Computed values

When a surface O atom (bonded to Hf, and to Si of the adsorbate; accepting an H bond from O; 1.1 Å below the adsorbate-free surface's top heavy atom) beside reacted SiCl4 (split into Cl3Si (on O) and Cl (on Hf)) on amorphous HfO₂ surface with OH at an areal density of 6.7 nm⁻² (surface coverage 0.84 nm⁻²) is calculated with r2SCAN ΔSCF on r2SCAN+rVV10 geometries (remark: its lab check passed, but had no case like this; one small patch, and a learned potential made the glass; other products may be lower), the oxygen 1s ionisation energy referred to the adsorbate-free surface's vacuum level after calibration against a single measured line is 536.11 eV, the O 1s core-level shift with respect to the substrate line is 1.76 eV, the O 1s BE shift from the substrate line (initial-state part only) is 0.99 eV and the O 1s core-level shift from the substrate line (final-state part only) is 0.77 eV. We ran PBEsol ΔSCF on r2SCAN+rVV10 geometries on an O atom (bonded to C; O-C 1.14 Å; one of 3 alike) of intact adsorbed Mo(CO)6 on Mo(110)-(2×1)-O (θ = 1/2, 3-fold hollow sites) (surface coverage 0.89 nm⁻²) (remark: its lab check passed, but had no case like this; at best metastable, as a reacted form is lower) and found that its EB(O 1s) (EF = 0, calibrated to one experimental line) is 532.78 eV. We ran HSE06 ΔSCF on r2SCAN+rVV10 geometries on an O atom (in BCl3HHfO2; bonded to H, B and Hf) of the adsorbed product of the step B-O-H* + HfCl4 → B-O-HfCl3* + HCl (earlier: BCl3 binds at O-H and loses Cl as HCl, then H2O replaces the grafted group's Cl with OH, releasing HCl (twice)) on hydroxylated α-cristobalite SiO₂(101) (single silanols, 4.9 OH/nm²) (surface coverage 0.61 nm⁻²) (remark: its lab check passed, but had no case like this; the product may have lower forms) and found that its oxygen 1s ionisation energy referred to the adsorbate-free surface's vacuum level after calibration against a single measured line is 539.49 eV and its O 1s core-level shift with respect to the substrate line is 1.54 eV. When a surface O atom (bonded to 3 Al, and to Al of the adsorbate; 0.2 Å below the adsorbate-free surface's top heavy atom; one of 3 alike) beside reacted AlMe2(OiPr) (split into C4H10AlO (on Al and O) and CH3 (on Al)) on Al₂O₃(0001) (α phase, clean surface) (surface coverage 0.73 nm⁻²) is calculated with r2SCAN ΔSCF on r2SCAN+rVV10 geometries (remark: its lab check passed, but had no case like this; other products may be lower), the oxygen 1s ionisation energy referred to the adsorbate-free surface's vacuum level after calibration against a single measured line is 536.29 eV, the O 1s core-level shift with respect to the substrate line is 0.95 eV, the O 1s BE shift from the substrate line (initial-state part only) is 0.63 eV and the O 1s core-level shift from the substrate line (final-state part only) is 0.32 eV. We ran r2SCAN ΔSCF on an O atom (bonded to 3 Hf at 2.02 to 2.38 Å and 1 Ta at 2.20 Å; 2.1 Å into the monoclinic HfO2(001) from the electrode's outer plane) in a stack of TaC(001)/m-HfO₂(001)/TaC(001) stack (remark: atoms' shifts narrowly missed their lab check; one small model of the interface; the oxide's binding energies are probably too high) and found that its EB(O 1s) relative to EF, calibrated to one measured peak is 531.42 eV. When a surface O atom (bonded to H and 2 Zr; 0.1 Å above the adsorbate-free surface's top heavy atom) beside reacted HCOOH (split into CHO2 (on Zr) and H (on O)) on clean m-ZrO₂(1̄11) (surface coverage 0.75 nm⁻²) is calculated with PBEsol ΔSCF on r2SCAN+rVV10 geometries (remark: its lab check passed, but had no case like this; other products may be lower), the oxygen 1s ionisation energy referred to the adsorbate-free surface's vacuum level after calibration against a single measured line is 536.76 eV and the O 1s core-level shift with respect to the substrate line is 1.42 eV. We ran HSE06 ΔSCF on r2SCAN+rVV10 geometries on a surface O atom (bonded to Zn and Ga, and to Mo of the adsorbate; 0.6 Å below the adsorbate-free surface's top heavy atom) beside reacted MoO2Cl2 (split into ClMoO2 (on O) and Cl (on Ga)) on amorphous InGaZnO₄ surface with OH at an areal density of 6.9 nm⁻² (surface coverage 0.86 nm⁻²) (remark: its lab check passed, but had no case like this; one small patch, and a learned potential made the glass; the surface is metastable, as it has a lower form; other products may be lower) and found that its oxygen 1s ionisation energy referred to the adsorbate-free surface's vacuum level after calibration against a single measured line is 536.36 eV and its O 1s core-level shift with respect to the substrate line is 1.82 eV. When an O atom (bonded to H and C, and to Ir of the surface) of intact adsorbed iPrOH on clean Ir(111) (surface coverage 0.98 nm⁻²) is calculated with RPBE ΔSCF on r2SCAN+rVV10 geometries, the EB(O 1s) (EF = 0, calibrated to one experimental line) is 532.55 eV. When an O atom (in Cl2OW; bonded to W, and to Si of the surface) of reacted WOCl4 (split into Cl2OW (on Si) and 2 × Cl (on Si)) on bare Si(100) p(2×2) surface with tilted dimers (surface coverage 0.85 nm⁻²) is calculated with HSE06 ΔSCF on r2SCAN+rVV10 geometries (remark: its lab check passed, but had no case like this; other products may be lower; less sure, as electrons probably drifted into a level that the hole pulls down), the oxygen 1s ionisation energy referred to the adsorbate-free surface's vacuum level after calibration against a single measured line is 536.54 eV. We ran LAK ΔSCF on r2SCAN geometries on an O atom (bonded to 4 Hf at 2.07 to 2.33 Å; 4.1 Å into the monoclinic HfO2(010) from the electrode's outer plane) in a stack of monoclinic HfO2(010) between Pt(111) electrodes (remark: atoms' shifts narrowly missed their lab check; one small model of the interface; the oxide's binding energies are probably too high) and found that its EB(O 1s) relative to EF, calibrated to one measured peak is 530.47 eV. We ran HSE06 ΔSCF on r2SCAN+rVV10 geometries on a surface O atom (bonded to 3 Mg, and to Hf of the adsorbate; 0.1 Å above the adsorbate-free surface's top heavy atom) beside the adsorbed product of the step O-H* + Hf(NMe2)4 → O-Hf(NMe2)3* + HNMe2 on hydroxylated (111)-oriented MgO slab with 13.1 bridged OH groups per nm² (surface coverage 1.09 nm⁻²) (remark: its lab check passed, but had no case like this; the product may have lower forms) and found that its oxygen 1s ionisation energy referred to the adsorbate-free surface's vacuum level after calibration against a single measured line is 531.81 eV and its O 1s core-level shift with respect to the substrate line is -0.28 eV. We ran PBEsol ΔSCF on HSE06 geometries on the mean line of the regular O atoms inside the amorphous Al2O3 in a stack of Al₂O₃/cation-terminated In₀.₅Ga₀.₅As(001) (remark: one small model of the interface; the alloy is an ordered stand-in) and found that its oxygen 1s core-electron binding energy (ref. In₀.₅Ga₀.₅As VBM, single-line experimental calibration) is 531.13 eV. We ran HSE06 ΔSCF on r2SCAN+rVV10 geometries on an O atom (in C8H11O2Si; bonded to C and Si; one of 2 alike) of the adsorbed product of the step N-H* + SiPh(OMe)3 → N-SiPh(OMe)2* + MeOH on (0001) surface of β-Si₃N₄ with NH₂ and NH coverages of 6.0 and 6.0 nm⁻² (surface coverage 0.67 nm⁻²) (remark: its lab check passed, but had no case like this; the product may have lower forms) and found that its oxygen 1s ionisation energy referred to the adsorbate-free surface's vacuum level after calibration against a single measured line is 536.42 eV. We ran RPBE ΔSCF on r2SCAN+rVV10 geometries on a surface O atom (bonded to 3 Ru, and to Hf of the adsorbate; 0.1 Å above the adsorbate-free surface's top heavy atom) beside intact adsorbed Hf(OMe)4 on Ru(0001)-p(2×2)-O (θ = 1/4, hcp sites) (surface coverage 0.99 nm⁻²) (remark: its lab check passed, but had no case like this) and found that its EB(O 1s) (EF = 0, calibrated to one experimental line) is 530.52 eV. We ran PBEsol ΔSCF on r2SCAN+rVV10 geometries on an O atom (bonded to H and C, and to Al of the surface) of intact adsorbed MeOH on bare Al(111) (coverage 0.91 per nm²) (remark: its lab check passed, but had no case like this) and found that its EB(O 1s) (EF = 0, calibrated to one experimental line) is 534.11 eV. We ran r2SCAN ΔSCF on r2SCAN+rVV10 geometries on an O atom (in C5CrO5; bonded to C; one of 4 alike) of reacted Cr(CO)6 (split into C5CrO5 (on Al and Ni) and CO (on Ni)) on clean NiAl(110) surface (surface coverage 1.08 nm⁻²) (remark: its lab check passed, but had no case like this; other products may be lower) and found that its EB(O 1s) (EF = 0, calibrated to one experimental line) is 531.93 eV. We ran PBEsol ΔSCF on HSE06 geometries on the mean line of the regular O atoms inside the amorphous SiO2 in a stack of amorphous SiO₂ capped with amorphous HfO₂ (remark: one small model of the interface; includes this model's interface dipole) and found that its O 1s binding energy relative to the valence band maximum of amorphous HfO₂, calibrated to one measured peak is 530.39 eV. We ran HSE06 ΔSCF on r2SCAN+rVV10 geometries on an O atom (bonded to H and C) of intact adsorbed acetic acid on uncovered (100) face of Si₀.₅Ge₀.₅, reconstructed into asymmetric dimers with primitive (2×2) periodicity (surface coverage 0.82 nm⁻²) (remark: one random arrangement of the alloy; less sure, as electrons probably drifted into a level that the hole pulls down) and found that its oxygen 1s ionisation energy referred to the adsorbate-free surface's vacuum level after calibration against a single measured line is 539.02 eV. We ran PBEsol ΔSCF on HSE06 geometries on the mean line of the regular O atoms inside the amorphous GeO2 in a stack of Ge(001) with an overlayer of GeO₂ (model 2) (remark: one small model of the interface) and found that its O 1s core-level binding energy referenced to the Ge VBM, calibrated against one measured line is 531.68 eV. When an O atom (bonded to C) of intact adsorbed CO on bare CoSi₂(111) slab whose topmost trilayer is Si–Co–Si (surface coverage 0.91 nm⁻²) is calculated with RPBE ΔSCF on r2SCAN+rVV10 geometries (remark: its lab check passed, but had no case like this), the EB(O 1s) (EF = 0, calibrated to one experimental line) is 531.94 eV. We ran PBEsol ΔSCF on r2SCAN+rVV10 geometries on a surface O atom (bonded to H and Zn, and to W of the adsorbate; 0.8 Å above the adsorbate-free surface's top heavy atom) beside the adsorbed product of the step O-H* + WF6 → O-WF5* + HF on hydroxylated wurtzite ZnO(0001), with 5.6 bridging OH per nm² (coverage 0.92 per nm²) (remark: its lab check passed, but had no case like this; the slab has an unscreened polarization field; the slab's own field lowers the top's lines by roughly 0.2 eV against the substrate's; the product may have lower forms; less sure, as electrons probably drifted into a level that the hole pulls down) and found that its oxygen 1s ionisation energy referred to the adsorbate-free surface's vacuum level after calibration against a single measured line is 534.71 eV and its O 1s core-level shift with respect to the substrate line is 1.18 eV. When a surface O atom (bonded to 3 La; level with the surface's top heavy atom; one of 9 alike) of clean hexagonal La₂O₃(0001) is calculated with r2SCAN ΔSCF on r2SCAN+rVV10 geometries (remark: its lab check passed, but had no case like this; a little less sure, as it converged slowly), the O 1s photoelectron peak position on a vacuum-referenced binding-energy scale calibrated with one experimental line is 533.11 eV. We ran r2SCAN ΔSCF on r2SCAN+rVV10 geometries on a surface O atom (bonded to 3 Sn; 3.3 Å below the surface's top heavy atom; one of 6 alike) of F-terminated rutile SnO₂(110) (terminal F: 4.7 nm⁻², bridging F: 4.7 nm⁻²) (remark: its lab check passed, but had no case like this) and found that its O 1s photoelectron peak position on a vacuum-referenced binding-energy scale calibrated with one experimental line is 538.97 eV, its O 1s core-level shift with respect to the substrate line is 0.32 eV, its O 1s BE shift from the substrate line (initial-state part only) is 0.15 eV and its O 1s core-level shift from the substrate line (final-state part only) is 0.17 eV.